DFT results

formula, space group, system, theory, remark, result
(101) face of alpha-cristobalite (SiO₂) bearing 4.9 fluorine atoms per square nanometer, -, "C atom (bonded to 3 H and N; one of 8 alike) of intact adsorbed Zr(NMe2)4, at a coverage of 0.61/nm²", r2SCAN ΔSCF on r2SCAN+rVV10 geometries, "not checked against measurements; at best metastable, as a reacted form is lower", "core-level C 1s binding-energy shift (relative to C bonded to 3 H and N in gaseous Zr(NMe2)4, a mean over 8 such atoms) 0.52 eV; initial-state part of the C 1s shift (relative to C bonded to 3 H and N in gaseous Zr(NMe2)4, a mean over 8 such atoms) 1.02 eV; final-state (screening) part of the C 1s shift (relative to C bonded to 3 H and N in gaseous Zr(NMe2)4, a mean over 8 such atoms) -0.50 eV"
"hydroxylated α-Al₂O₃(0001), with 15.3 bridging OH per nm²", -, "reaction O-H* + O-Ti(OH)3* → (O)2Ti(OH)2* + H2O (condensation; following O-H* + TiCl4 → O-TiCl3* + HCl and then O-TiCl3* + H2O → O-TiCl2(OH)* + HCl and then O-TiCl2(OH)* + H2O → O-TiCl(OH)2* + HCl and then O-TiCl(OH)2* + H2O → O-Ti(OH)3* + HCl; the grafted Ti is bonded to one O and two OH of the surface), cell area 1.37 nm²", r2SCAN+rVV10, not checked against measurements, "reaction energy (to the separated products) 1.07 eV; reaction energy (to the separated products, at the best site found) 0.84 eV; reaction energy (to the adsorbed products, before desorption) 0.18 eV; desorption energy of the gaseous product 0.89 eV"
3C-silicon carbide, F4̄3m, "Co replacing Si (Co_Si), electrically neutral, paramagnetic with 1 unpaired e⁻", PBEsol (partly with r2SCAN force constants) + T-matrix and Boltzmann transport, "the same calculation in r2SCAN missed its lab check; leaves out scattering by the defect's spin or reorientation; rough, as it's largely extrapolated to long waves; rough, as its spin state depends on the k-points; rough, as an atom is too loosely held to be harmonic", lattice thermal conductivity at 300 K (1e21 defects/cm³) 16.1 W/(m K)
Si on Hf's site near the interface of Hf0.5Zr0.5O2/SiO2 on Si(001), -, "amorphous Hf₀.₅Zr₀.₅O₂ side of the first SiO₂/Hf₀.₅Zr₀.₅O₂ boundary, interface 2, depth 0.9 Å, site coordinated to 6 O", DFT-HSE06, one site in one model; this method missed its lab check, isotropic Zr-91 hyperfine coupling of the atom with the most spin (charge state -1) -82.5 MHz
baddeleyite-type hafnium oxide, -, "defect pair of Ta replacing Hf and C replacing O (Ta_Hf–C_O), charge -2, spin 1/2, on the O site with 4 Hf at a mean 2.20 Å, about C1 symmetry, nucleus: Ta with 1 C at 2.03 Å and 6 O at 2.08 to 2.28 Å, part of the defect and with the most spin", PBEsol on HSE06 geometries, "transition-metal guests' couplings missed their lab check; the orbital term is left out, and may be large; the isotropic part lacks core polarization", axial ¹⁸¹Ta hyperfine coupling b (A∥ = a + 2b) -44.3 MHz
clean (111) surface of germanium in its 2×2 adatom reconstruction, -, "reaction Ga(CH3)3(g) → Ga(CH3)2* + CH3* (dissociative adsorption; Ga(CH3)2 goes to the Ge rest atom and CH3 to the Ge adatom) at an adatom and the nearest rest atom (bare Ge and bare Ge), 1.66 nm² supercell", rev-vdW-DF2//r2SCAN+rVV10, not checked against measurements, adsorption energy before reaction (negative if bound) -0.68 eV; reaction energy (from the separated reactants to the product) -1.10 eV
unterminated diamond(001) surface in its 2×1 reconstruction, -, "neutral Al atom on C's site, 1.01 nm² supercell", rev-vdW-DF2//r2SCAN+rVV10, r2SCAN+rVV10 missed its lab check; its electronic state is in doubt, segregation energy from the ninth atomic layer to the top atomic layer (negative if favourable) -6.13 eV; segregation energy from the ninth atomic layer to the third atomic layer (between the dimer rows) (negative if favourable) -2.61 eV; segregation energy from the ninth atomic layer to the sixth atomic layer (negative if favourable) -0.20 eV
tetragonal SrTiO3, I4/mcm, "Mo on Ti's site, net spin 1 μB at charge +1 and 2 μB at charge 0", DD-r2SCAN + one-dimensional multiphonon theory with HSE06 coupling, "the carrier changes its orbital on the way; depends on the cell's size; may include a distortion of the host itself; from an extrapolated curve; other routes probably dominate; such values missed their lab check badly, and real capture can be far faster", direct multiphonon capture cross-section at 300 K (hole capture at charge 0) 4.3e-23 cm²
"amorphous multicomponent oxide with In, Ga and Zn cations in a mole ratio of 2:3:1", -, "O atom (bonded to 2 In and 1 Ga; 2.49 Å from the defect) at an O vacancy (charge +2; the missing O was bonded to 1 In, 2 Ga and 1 Zn; nearest metals Zn at 2.2 Å, Ga at 2.3 Å, Ga at 2.3 Å, In at 2.5 Å and Ga at 3.3 Å)", HSE06 on r2SCAN geometries, such values missed their lab check; a learned potential made the glass; includes a lasting rearrangement of the glass, quadrupole coupling C_Q of ¹⁷O 4.96 MHz
aluminum nitride (AlN), P6₃mc, "ordered C-for-N substitution (1 per 8 N sites), wz-Al₈N₇C, charge-neutral, SG Cm, stretched along [0001] under uniaxial stress conditions", DFT-r2SCAN, "the structure may change to another form before the highest stress; the cell distorts with no load, and only one orientation of that was followed", strain energy (at 18.4% tensile strain) 284.6 meV/atom
tetragonal dititanium nitride (Ti₂N), P4₂/mnm, "B diffusing interstitially, at the highest-energy transition state for diffusion along [001], B coordinated by 4 Ti and 4 N", DFT-r2SCAN, -, Bader charge of B -1.55 e; Bader volume of B 13.3 Å³
amorphous In-Ga-Zn oxide (In:Ga:Zn = 3:1:1), -, "O atom (bonded to 3 In; 3.79 Å from the defect) at interstitial H (charge -1; as a hydroxyl; nearest metals In at 2.7 Å, In at 2.7 Å, In at 2.7 Å, In at 2.8 Å and Ga at 3.1 Å)", DFT-r2SCAN, "such values missed their lab check; a learned potential made the glass; metals trap two of the electrons, and in HSE06 such forms are almost never as stable as charge +1; includes a lasting rearrangement of the glass", quadrupole coupling C_Q of ¹⁷O 5.91 MHz; field-gradient asymmetry η 0.34
amorphous In-Ga-Zn oxide (In:Ga:Zn = 2:1:3), -, "O atom (bonded to 1 In, 1 Ga and 2 Zn; 3.16 Å from the defect) at an O vacancy holding one H (charge +1; as H on metal; the missing O was bonded to 2 In and 1 Ga; nearest metals In at 2.1 Å, In at 2.3 Å, Ga at 2.7 Å, Zn at 3.0 Å and Ga at 3.2 Å)", LAK on r2SCAN geometries, "such values missed their lab check; a learned potential made the glass; includes a lasting rearrangement of the glass; the sign means little, as η is near 1", quadrupole coupling C_Q of ¹⁷O 2.55 MHz
orthorhombic titanium monosilicide (TiSi), Pnma, "randomly located oxygen interstitial defects (O_i), 12.0 for every 100 atomic sites of the perfect crystal", DFT-PBEsol, "a cell changed shape, which a film might not allow", density of states at the Fermi level 0.41 states/(eV atom)
indiffusion of atomic fluorine at the nickel/silicon-terminated NiSi(010) surface, -, "lattice setting b < a < c, 1.7 × 10¹⁴ F atoms/cm², initial state the most stable site at depth ≤ 2.15 Å, final state the most stable site at depth 2.15–4.3 Å", rev-vdW-DF2, "not checked against measurements; metastable, as a structure with a displaced host atom lies lower; a lower route may have been missed; the saddle leads to a state with a displaced host atom; not the effective barrier, as the route passes a lower minimum that would trap the atom", energy of the saddle point relative to the starting site (without zero-point energy) 0.67 eV
"amorphous multicomponent oxide with In, Ga and Zn cations in a mole ratio of 4:2:3", -, "O atom (neighbours Ga at 1.86 Å (which has 3 O), Zn at 2.04 Å (4 O), In at 2.21 Å (5 O), In at 2.29 Å (6 O); 3.42 Å from the defect) at an O vacancy holding one H (charge 0; as H on metal; the missing O was bonded to 1 In, 1 Ga and 2 Zn; nearest metals Zn at 1.8 Å, Ga at 1.9 Å, Zn at 2.1 Å, In at 2.6 Å and Zn at 3.3 Å)", LAK on r2SCAN geometries, a learned potential made the glass; it may ionize in a larger cell; this form is never the stable one in HSE06, net s spin on the atom (in its PAW sphere) 0.010 electrons; net p spin on the atom (in its PAW sphere) 0.042 electrons
amorphous In-Ga oxide (In:Ga = 2:1), -, "O atom (bonded to 2 In and 1 Ga at 1.83 to 2.16 Å), defect-free, quenched sample 5", DFT-r2SCAN, such values missed their lab check; a learned potential made the glass, quadrupole coupling C_Q of ¹⁷O 5.31 MHz; field-gradient asymmetry η 0.81
oxidation of the Ge–Se bond in the GeSe cluster model GeH₂(OH)-SeGeH₃ by H₂O₂ in aqueous solution, -, multistep oxidation in 1 M etchant with 3 extra explicit solvent waters, PBE0-D3(BJ)/SMD//B3LYP-D4, this method missed its lab check, "Gibbs energy of the reactant complex relative to the separated reactants (25 °C) 15.4 kJ/mol; Gibbs energy of the first transition state relative to the separated reactants (Se-O forms, O-O breaks and 2 H transfers, 25 °C) 114.1 kJ/mol; Gibbs energy of the first intermediate relative to the separated reactants (with the bond whole after the oxidant has split, 25 °C) -85.3 kJ/mol; Gibbs energy of the second transition state relative to the separated reactants (2 H transfers, 25 °C) -76.3 kJ/mol; Gibbs energy of the second intermediate relative to the separated reactants (with the bond whole after the oxidant has split, 25 °C) -105.4 kJ/mol; Gibbs energy of the third transition state relative to the separated reactants (Ge-O forms, Ge-Se breaks and H transfer, 25 °C) -85.1 kJ/mol"
SiH3SiH2SiH2 adsorbed on Si-terminated IrSi(011) (axes b < a < c) precovered with 5.1 F per nm², -, 1.57 nm² cell, rev-vdW-DF2, -, net Bader charge on the adsorbate 0.84 e; work function change on adsorption -0.64 eV; highest harmonic wavenumber of the adsorbate 2186 cm-1
H-covered AlN(000-1), -, "neutral In atom on Al's site, H on three top atoms in four, 1.00 nm² cell", r2SCAN+rVV10, -, Bader charge of the In atom (in the second atomic layer) 1.57 e; Bader charge of the In atom (in the fourth atomic layer) 1.56 e; Bader charge of the In atom (in the sixth atomic layer) 1.55 e
the reactant complex of the gas-phase reaction WCl5 + SiH3OH → W(OSiH3)Cl4 + HCl, -, "doublet; second reactant: a molecular model of a lone silanol, in its smallest model; surface modeled: silica", ωB97X-D3(BJ), -, entropy at 298 K and 1 bar relative to the separated reactants -159.7 J/(mol K); total Hirshfeld charge on the first reactant's atoms -0.19 e; net spin population on the first reactant's atoms 0.98
the reaction Ti(C6H6)* → Ti* + C6H6* on Si/Ti-terminated Ti5Si3(0001), -, -, r2SCAN+rVV10//rev-vdW-DF2, "the same calculation in rev-vdW-DF2 missed its lab check; run without spin, with rev-vdW-DF2's change with spin added; the program warned about an electronic state", activation barrier from the adsorbed reactant 1.08 eV
SiO₂/GaN structure with polar interfaces, -, added F atom (bonded to 1 Ga at 1.76 Å; 0.9 Å into the amorphous SiO2 from the interface at the Ga face (0001) of GaN) at a Ga dangling bond (backed by three N) with added F (charge 0; at the interface at the Ga face (0001) of GaN) in a stack, HSE06 ΔSCF, atoms' shifts narrowly missed their lab check; one small model of the interface, "core-level F 1s binding energy (from the valence band maximum of GaN, calibrated to one measured line) 681.19 eV"
beta-Ga2O3, C2/m, "Fe on Ga's site next to Sn on Ga's site, charge +1, spin 5/2, on the Ga site with 6 O at a mean 2.00 Å and the Ga site with 6 O at a mean 2.00 Å, about C1 symmetry, nucleus: O with 2 Ga at 1.84 to 1.94 Å and 1 Fe at 1.96 Å, 1.96 Å from the atom with the most spin", DFT-HSE06, -, net p spin on the atom (in its PAW sphere) 0.108 electrons
near-interface H interstitial at coherently strained In₀.₅Ga₀.₅P on GaAs(001), -, "site 7.1 Å into the GaAs layer from interface 1, +1 charge state bonded to 1 As + 1 Ga, -1 charge state bonded to 1 Ga", DFT-HSE06, one site in one model, "net spin moment (charge state 0) 1 μB; length of the H atom's shortest bond, to Ga (charge state 0) 1.671 Å; intrinsic atomic orbital (IAO) charge of the H atom (charge state 0) -0.07 e; largest Hirshfeld spin of one atom, on As (charge state 0) 0.33 μB"
bare wurtzite ZnO(101̄0) surface, -, "S atom (bonded to H and C, and to Zn of the surface) of intact adsorbed EtSH, at a coverage of 0.75/nm²", HSE06 ΔSCF on r2SCAN+rVV10 geometries, "not checked against measurements; at best metastable, as a reacted form is lower", core-level S 2p3/2 binding-energy shift (relative to S bonded to H and C in gaseous EtSH) 0.45 eV
clean Si₀.₇₅Ge₀.₂₅(001)-(2×1) strained to Si (−1.0%), -, "reaction Te (adatom) + Si (top layer) → Te (top layer) + Si (adatom) (an adatom's exchange into the top layer), 2.36 nm² supercell", rev-vdW-DF2//r2SCAN+rVV10, not checked against measurements; a bare dimer is flat rather than buckled in some state; one random arrangement of the alloy, reaction energy 0.70 eV
amorphous In-Zn mixed oxide with a molar In-to-Zn ratio of 1:1, -, "In atom (bonded to 6 O; 2.70 Å from the defect) at interstitial H (charge +1; as a hydroxyl; nearest metals In at 2.4 Å, Zn at 2.4 Å, In at 2.7 Å, Zn at 2.7 Å and In at 2.7 Å)", LAK on r2SCAN geometries, "such values missed their lab check, which had only other elements; a learned potential made the glass", quadrupole coupling C_Q of ¹¹⁵In -131 MHz
rutile titanium dioxide, P4₂/mnm, "Tc replacing Ti (Tc_Ti), spin magnetic moments of 3 and 4 μB in charge states -2 and -3, respectively", HISS, "a lower electronic state was found; the carrier changes its orbital on the way; depends on the cell's size; the host also self-traps holes; such barriers missed their lab check, and real ones can be far lower", Marcus capture barrier (hole capture at charge -3) 1.29 eV
"amorphous multicomponent oxide with In, Ga and Zn cations in a mole ratio of 1:1:2", -, "In atom (bonded to 6 O; 3.02 Å from the defect) at interstitial H (charge -1; as H on metal; nearest metals Zn at 1.8 Å, Zn at 1.8 Å, Zn at 2.5 Å, Zn at 2.7 Å and In at 3.0 Å)", DFT-r2SCAN, "such values missed their lab check, which had only other elements; a learned potential made the glass; usually not the lowest form at this charge; the sign means little, as η is near 1", quadrupole coupling C_Q of ¹¹⁵In 157 MHz; field-gradient asymmetry η 0.96
HZO (HfZrO₄), Pc, "defect pair of W replacing Hf and Ga replacing Hf (W_Hf–Ga_Hf), polar orthorhombic phase, Hf and Zr in alternate (001) planes, charge -1, spin 1, about C1 symmetry, nucleus: Zr with 7 O at 2.02 to 2.31 Å, 3.41 Å from the atom with the most spin", DFT-HSE06, hardly checked against measurements for such a metal; the isotropic part is numerically unsure by about 3 MHz; the isotropic part lacks core polarization, principal ⁹¹Zr hyperfine value (smallest in size) -4.95 MHz; principal ⁹¹Zr hyperfine value (middle in size) -5.52 MHz; principal ⁹¹Zr hyperfine value (largest in size) -5.90 MHz
Ga-O bond breaking by HF₂⁻(aq) in Ga₂O₃ modeled as a Ga(OH)₂(H₂O)-OGa(OH)₂(H₂O) cluster, -, "explicit solvation by 3 further H2O, 1 mol dm⁻³ etchant, mechanism in which the metal first coordinates the new ligand", LC-ωPBE-D3(BJ)/SMD//B3LYP-D4, "this method missed its lab check; includes the metal's uptake of water; the metal may hold too few waters; forms with a further bridge, which can be much lower, were left out", Gibbs energy of the product complex relative to the separated reactants (25 °C) -10.2 kJ/mol